Simulation summary

clean Cu(111), surface Cu atom (bonded to 9 Cu, and to 2 Co of the adsorbate; level with the adsorbate-free surface's top heavy atom) beside intact adsorbed Co2(CO)8, coverage = 1.14/nm2 | RPBE ΔSCF on r²SCAN+rVV10 geometries (remark: its lab check passed, but had no case like this; at best metastable, as a reacted form is lower) | E_B(Cu 2p3/2) (E_F = 0, calibrated to one experimental line) 932.74 eV | Cu 2p3/2 core-level shift with respect to the substrate line -0.07 eV